Computed values

Crystal, Space group, System, Theory, Remark, Result, experiment
NbCoGe, #216, -, PBEsol+DMFT, -, largest persistent d-electron local moment in the paramagnet 0.045 μB; largest instantaneous d-electron local moment 1.715 μB, -
ScGe₃, #63, -, HSE, -, "near-Fermi-level density of states (DOS, window half-width ≈ 0.4 eV) 0.287 states/eV per atom", -
Al₆AsSb₅, #5, "(1 0 0) surface, 19.3 Å thick", HSE, -, computed minimum vertical band gap 1.213 eV, -
Cs₂UBr₆, #225, -, MS-PBEl, doubtful, "near-Fermi-level density of states (DOS, window half-width ≈ 0.4 eV) 0.902 states/eV per atom; spin polarisation in the vicinity of the Fermi level 99.82 %", -
LiBC, #187, -, WC, -, computed energy gap 0.00 eV, -
AlSBr, #12, "Mg_Al, 1 out of 12", HSE06+D3(BJ), doubtful: it includes the strain energy of another functional's geometry, substitutional energy 1.16 eV, -
Nb₄Mo, #87, "(1 1 0) surface, 20.6 Å thick", HSE12, -, "near-Fermi-level density of states (DOS, window half-width ≈ 0.2 eV) 0.808 states/eV per atom", -
YVO4, I41/amd, "Dy substituting for Y, 1 in 6", PBE0, doubtful, computed width of the largest electronic gap close to EF 5.083 eV, "undoped YVO4 (I41/amd): band gap 3.7 eV (phosphor host, Eu activated)"